VNi2Si (vanadium nickel silicide) (P21/m), pressure: 5 GPa | DFT (PBEsol) | spectral reflectance at 589 nm: 59.40 % | n(589 nm): 3.591 | optical extinction coefficient at a wavelength of 589 nm: 3.781 | n(193 nm): 1.828 | optical extinction coefficient at a wavelength of 193 nm: 1.974
Ba2ZnO2Cl2 (C2/m) | hybrid DFT (HSE06) | calculated lowest direct bandgap: 5.668 eV